formula & method & remark & result \\
\hline
vacancy of Mo in free-standing monolayer MoS2 (2H) under 2% biaxial compression & hybrid DFT (HSE06) & not checked against measurements & formation energy when neutral (from bcc Mo) 8.22 eV; formation energy when neutral (Mo-rich) 8.22 eV; formation energy when neutral (S-rich) 5.34 eV \\
Bi adatom on a freestanding 2H-MoSe$_{2}$ monolayer & r2SCAN+rVV10 & not checked against measurements & formation energy when neutral (from solid Bi) 2.21 eV \\